Calculated properties

Within HSE06 on r2SCAN geometries, an O atom (bonded to 3 In and 1 Ga; 3.06 Å from the defect) at an O vacancy (charge +2; the missing O was bonded to 1 In and 2 Ga; nearest metals Ga at 2.0 Å, Ga at 2.1 Å, In at 2.2 Å, Ga at 3.2 Å and In at 3.2 Å) in amorphous indium gallium oxide with an atomic In:Ga ratio of 3:1 (remark: such values missed their lab check; a learned potential made the glass) is found to have a quadrupole coupling C_Q of ¹⁷O of -2.60 MHz.
Within r2SCAN, an O atom (bonded to 2 In and 1 Ga; 3.20 Å from the defect) at an O vacancy (charge 0; the missing O was bonded to 2 In and 1 Zn; nearest metals In at 2.0 Å, Zn at 2.1 Å, In at 2.6 Å, In at 2.7 Å and Ga at 3.4 Å) in a-InGaZnO (In:Ga:Zn = 3:1:1) (remark: such values missed their lab check; a learned potential made the glass; it may ionize in a larger cell) is found to have a quadrupole coupling C_Q of ¹⁷O of 4.88 MHz and a field-gradient asymmetry η of 0.32.
Within HSE06 on r2SCAN geometries, an O atom (bonded to 1 In, 2 Ga and 1 Zn; 2.83 Å from the defect) at an O vacancy (charge 0; the missing O was bonded to 1 In, 1 Ga and 2 Zn; nearest metals Ga at 1.6 Å, In at 1.7 Å, Zn at 2.4 Å, Zn at 2.5 Å and Zn at 3.5 Å) in a-InGaZnO (In:Ga:Zn = 4:1:1) (remark: such values missed their lab check; a learned potential made the glass) is found to have a quadrupole coupling C_Q of ¹⁷O of 3.21 MHz.
An O atom (bonded to 2 In and 2 Zn at 1.95 to 2.17 Å) in a-InGaZnO (In:Ga:Zn = 3:1:2) (defect-free, quenched sample 7) was studied in r2SCAN with semicore states (remark: such values missed their lab check; a learned potential made the glass), where its quadrupole coupling C_Q of ¹⁷O equals 1.54 MHz.
Within HSE06 on r2SCAN geometries, an O atom (bonded to 2 Ga and 1 Zn; 2.75 Å from the defect) at an O vacancy holding two H (charge 0; as two H on metals; the missing O was bonded to 1 In, 1 Ga and 2 Zn; nearest metals Ga at 1.9 Å, Zn at 2.2 Å, In at 2.4 Å, Zn at 2.5 Å and Ga at 3.5 Å) in a-InGaZnO4 (cooling rate 3 K/ps) (remark: such values missed their lab check; a learned potential made the glass) is found to have a quadrupole coupling C_Q of ¹⁷O of 4.77 MHz.
Within r2SCAN, an O atom (bonded to 3 In and 1 Zn at 2.01 to 2.20 Å) in a-InGaZnO (In:Ga:Zn = 2:1:2) (defect-free, quenched sample 3) (remark: such values missed their lab check; a learned potential made the glass; the sign means little, as η is near 1) is found to have a quadrupole coupling C_Q of ¹⁷O of -1.44 MHz and a field-gradient asymmetry η of 0.93.
An O atom (bonded to 2 In and 1 Ga; 3.18 Å from the defect) at interstitial H (charge +1; as a hydroxyl; nearest metals Zn at 2.5 Å, In at 2.5 Å, Ga at 2.5 Å, Zn at 2.6 Å and In at 2.7 Å) in a-InGaZnO (In:Ga:Zn = 1:3:2) was studied in LAK on r2SCAN geometries (remark: such values missed their lab check; a learned potential made the glass), where its quadrupole coupling C_Q of ¹⁷O equals 3.56 MHz.
An O atom (bonded to 2 In, 1 Ga and 1 Zn at 1.90 to 2.25 Å) in amorphous In-Ga-Zn oxide (In:Ga:Zn = 1:1:2) (defect-free, quenched sample 1) was studied in r2SCAN (remark: such values missed their lab check; a learned potential made the glass), where its quadrupole coupling C_Q of ¹⁷O equals 4.07 MHz and its field-gradient asymmetry η equals 0.17.
An O atom (bonded to 3 In; 2.98 Å from the defect) at an O vacancy holding one H (charge -1; as H on metal; the missing O was bonded to 4 In; nearest metals In at 1.9 Å, In at 2.1 Å, In at 2.3 Å, In at 2.6 Å and Zn at 3.1 Å) in amorphous In-Zn oxide (In:Zn = 1:1) was studied in LAK on r2SCAN geometries (remark: such values missed their lab check; a learned potential made the glass; it may ionize in a larger cell; metals trap two of the electrons, and in HSE06 such forms are almost never as stable as charge +1), where its quadrupole coupling C_Q of ¹⁷O equals -3.33 MHz.
Within LAK on r2SCAN geometries, an O atom (bonded to 2 In and 2 Zn; to 3 In and 2 Zn without the defect; 3.24 Å from the defect) at an O vacancy (charge +2; the missing O was bonded to 1 In, 1 Ga and 2 Zn; nearest metals Zn at 2.0 Å, Zn at 2.3 Å, In at 2.6 Å, Ga at 2.9 Å and Ga at 3.2 Å) in a-InGaZnO (In:Ga:Zn = 5:1:3) (remark: such values missed their lab check; a learned potential made the glass; includes a lasting rearrangement of the glass) is found to have a quadrupole coupling C_Q of ¹⁷O of 1.75 MHz.
Within r2SCAN with semicore states, an O atom (bonded to 2 In and 2 Zn at 1.92 to 2.36 Å) in amorphous indium zinc oxide with an atomic In:Zn ratio of 2:1 (defect-free, quenched sample 2) (remark: such values missed their lab check; a learned potential made the glass) is found to have a quadrupole coupling C_Q of ¹⁷O of -2.65 MHz.
Within HSE06 on r2SCAN geometries, an O atom (bonded to 1 Ga and 2 Zn; to 1 In, 1 Ga and 2 Zn without the defect; 3.01 Å from the defect) at an O vacancy (charge +2; the missing O was bonded to 1 In, 2 Ga and 1 Zn; nearest metals In at 2.2 Å, Ga at 2.2 Å, Ga at 2.4 Å, Zn at 3.1 Å and Ga at 3.2 Å) in a-InGaZnO (In:Ga:Zn = 4:2:3) (remark: such values missed their lab check; a learned potential made the glass; the structure isn't a minimum in HSE06) is found to have a quadrupole coupling C_Q of ¹⁷O of 3.80 MHz.
An O atom (bonded to 3 Zn; 2.76 Å from the defect) at an O vacancy holding two H (charge 0; as two H on metals; the missing O was bonded to 1 Ga and 3 Zn; nearest metals Zn at 1.6 Å, Ga at 1.9 Å, Zn at 1.9 Å, Zn at 3.0 Å and Zn at 3.2 Å) in amorphous gallium zinc oxide with an atomic Ga:Zn ratio of 1:2 was studied in HSE06 on r2SCAN geometries (remark: such values missed their lab check; a learned potential made the glass), where its quadrupole coupling C_Q of ¹⁷O equals 5.00 MHz.
An O atom (bonded to 2 In, 1 Ga and 2 Zn at 1.97 to 2.60 Å) in a-InGaZnO (In:Ga:Zn = 2:2:1) (defect-free, quenched sample 3) was studied in HSE06 on r2SCAN geometries (remark: such values missed their lab check; a learned potential made the glass), where its quadrupole coupling C_Q of ¹⁷O equals -2.48 MHz.
Within r2SCAN, an O atom (bonded to 1 In and 3 Zn; 3.64 Å from the defect) at interstitial H (charge -1; as H on metal; nearest metals Zn at 1.7 Å, Zn at 1.7 Å, Zn at 1.8 Å, In at 2.9 Å and Zn at 3.3 Å) in amorphous In-Ga-Zn oxide (In:Ga:Zn = 5:1:6) (remark: such values missed their lab check; a learned potential made the glass; usually not the lowest form at this charge; includes a lasting rearrangement of the glass) is found to have a quadrupole coupling C_Q of ¹⁷O of 2.38 MHz and a field-gradient asymmetry η of 0.71.
Within r2SCAN, an O atom (bonded to 3 Ga; 3.37 Å from the defect) at an O vacancy (charge +2; the missing O was bonded to 3 Ga; nearest metals Ga at 2.6 Å, Ga at 2.8 Å, Ga at 2.8 Å, Ga at 3.0 Å and Ga at 3.2 Å) in amorphous Ga2O3 (a-Ga2O3) (remark: such values missed their lab check; a learned potential made the glass) is found to have a quadrupole coupling C_Q of ¹⁷O of 3.36 MHz and a field-gradient asymmetry η of 0.55.